- La₂IrTe (space group No. 166): r2SCAN+rVV10 average volume per atom 29.9 Å³/atom